First-principles data

r2SCAN run on intermetallic SrPd4Al6 (No. 187) finished: reflectance (450 nm) = 53 %, reflectance (550 nm) = 64 %, reflectance (633 nm) = 70 %, reflectance (650 nm) = 70 %
r2SCAN run on intermetallic La2Ni3AlSn4 (No. 115) finished: reflectance (450 nm) = 46 %, reflectance (550 nm) = 46 %, reflectance (633 nm) = 48 %, reflectance (650 nm) = 49 %
r2SCAN+rVV10 run on sodium thallium tantalum selenide (Na3Tl2TaSe6) (No. 12) finished: reflectance (450 nm) = 23 %, reflectance (550 nm) = 26 %, reflectance (633 nm) = 33 %, reflectance (650 nm) = 35 %
r2SCAN run on intermetallic Pt2Zn2Ga (No. 164) finished: reflectance (450 nm) = 53 %, reflectance (550 nm) = 46 %, reflectance (633 nm) = 61 %, reflectance (650 nm) = 67 %
r2SCAN run on intermetallic NiIrSn2 (No. 51) finished: reflectance (450 nm) = 47 %, reflectance (550 nm) = 54 %, reflectance (633 nm) = 57 %, reflectance (650 nm) = 58 %
r2SCAN run on Rh5CuIn6 (P2/m) finished: reflectance (450 nm) = 40 %, reflectance (550 nm) = 46 %, reflectance (633 nm) = 51 %, reflectance (650 nm) = 51 %
r2SCAN run on intermetallic YHf4Ir5 (No. 123) finished: reflectance (450 nm) = 35 %, reflectance (550 nm) = 39 %, reflectance (633 nm) = 46 %, reflectance (650 nm) = 49 %
r2SCAN run on intermetallic CaRh2Bi2 (No. 11) finished: reflectance (450 nm) = 38 %, reflectance (550 nm) = 50 %, reflectance (633 nm) = 57 %, reflectance (650 nm) = 58 %
r2SCAN run on Y2RhIr4Ge3 (P-4m2) finished: reflectance (450 nm) = 50 %, reflectance (550 nm) = 51 %, reflectance (633 nm) = 53 %, reflectance (650 nm) = 55 %
r2SCAN run on Ru3Zn (P-6m2) finished: reflectance (450 nm) = 67 %, reflectance (550 nm) = 73 %, reflectance (633 nm) = 73 %, reflectance (650 nm) = 72 %
r2SCAN run on intermetallic Ba5CaMg6 (No. 71) finished: reflectance (450 nm) = 54 %, reflectance (550 nm) = 56 %, reflectance (633 nm) = 53 %, reflectance (650 nm) = 52 %
r2SCAN+rVV10 run on GeSe2Sn (No. 11) finished: reflectance (450 nm) = 63 %, reflectance (550 nm) = 63 %, reflectance (633 nm) = 61 %, reflectance (650 nm) = 61 %
r2SCAN run on BaZn2GaSi (I4mm) finished: reflectance (450 nm) = 54 %, reflectance (550 nm) = 49 %, reflectance (633 nm) = 46 %, reflectance (650 nm) = 46 %
r2SCAN run on MoRh4Pt3 (I4/mmm) finished: reflectance (450 nm) = 71 %, reflectance (550 nm) = 74 %, reflectance (633 nm) = 77 %, reflectance (650 nm) = 77 %
r2SCAN run on BaCa2Mg3 (P4/mmm) finished: reflectance (450 nm) = 57 %, reflectance (550 nm) = 64 %, reflectance (633 nm) = 59 %, reflectance (650 nm) = 59 %
r2SCAN run on Rh4PtZn2Ga (P4/mmm) finished: reflectance (450 nm) = 59 %, reflectance (550 nm) = 62 %, reflectance (633 nm) = 63 %, reflectance (650 nm) = 63 %
r2SCAN run on YNi3AuB (P6/mmm) finished: reflectance (450 nm) = 49 %, reflectance (550 nm) = 56 %, reflectance (633 nm) = 59 %, reflectance (650 nm) = 59 %
r2SCAN run on intermetallic SmGa2 (No. 191) finished: reflectance (450 nm) = 44 %, reflectance (550 nm) = 46 %, reflectance (633 nm) = 39 %, reflectance (650 nm) = 43 %
r2SCAN run on intermetallic Sc3Ni2Ga9 (No. 71) finished: reflectance (450 nm) = 54 %, reflectance (550 nm) = 56 %, reflectance (633 nm) = 57 %, reflectance (650 nm) = 56 %
r2SCAN+rVV10 run on Tb10B2Br15 (P-1) finished: reflectance (450 nm) = 16 %, reflectance (550 nm) = 22 %, reflectance (633 nm) = 22 %, reflectance (650 nm) = 22 %
r2SCAN run on intermetallic Hf2ZrZn3 (No. 123) finished: reflectance (450 nm) = 55 %, reflectance (550 nm) = 58 %, reflectance (633 nm) = 55 %, reflectance (650 nm) = 55 %
r2SCAN run on Ca3MgRh8 (R3m) finished: reflectance (450 nm) = 63 %, reflectance (550 nm) = 67 %, reflectance (633 nm) = 75 %, reflectance (650 nm) = 76 %
r2SCAN run on intermetallic Y2Au2Sn (No. 136) finished: reflectance (450 nm) = 57 %, reflectance (550 nm) = 60 %, reflectance (633 nm) = 61 %, reflectance (650 nm) = 60 %
r2SCAN run on PS3Sc4 (No. 139) finished: reflectance (450 nm) = 17 %, reflectance (550 nm) = 14 %, reflectance (633 nm) = 49 %, reflectance (650 nm) = 56 %
r2SCAN run on intermetallic La3Cu4Ga2 (No. 12) finished: reflectance (450 nm) = 50 %, reflectance (550 nm) = 59 %, reflectance (633 nm) = 63 %, reflectance (650 nm) = 63 %
r2SCAN run on C2GaSTa4 (No. 187) finished: reflectance (450 nm) = 47 %, reflectance (550 nm) = 48 %, reflectance (633 nm) = 62 %, reflectance (650 nm) = 63 %
r2SCAN+rVV10 run on In6GaBi2 (C2/m) finished: reflectance (450 nm) = 80 %, reflectance (550 nm) = 81 %, reflectance (633 nm) = 82 %, reflectance (650 nm) = 82 %
r2SCAN run on yttrium copper silicide (YCu11Si) (No. 12) finished: reflectance (450 nm) = 58 %, reflectance (550 nm) = 62 %, reflectance (633 nm) = 69 %, reflectance (650 nm) = 71 %
r2SCAN run on magnesium palladium antimonide (Mg2Pd5Sb) (No. 55) finished: reflectance (450 nm) = 55 %, reflectance (550 nm) = 61 %, reflectance (633 nm) = 62 %, reflectance (650 nm) = 62 %
r2SCAN run on B2Rh6Si (No. 71) finished: reflectance (450 nm) = 58 %, reflectance (550 nm) = 57 %, reflectance (633 nm) = 57 %, reflectance (650 nm) = 57 %
r2SCAN run on copper titanium selenide (Cu3TiSe4) (No. 215) finished: reflectance (450 nm) = 32 %, reflectance (550 nm) = 25 %, reflectance (633 nm) = 22 %, reflectance (650 nm) = 21 %
r2SCAN run on intermetallic Ca3Ag2In (No. 123) finished: reflectance (450 nm) = 49 %, reflectance (550 nm) = 50 %, reflectance (633 nm) = 64 %, reflectance (650 nm) = 66 %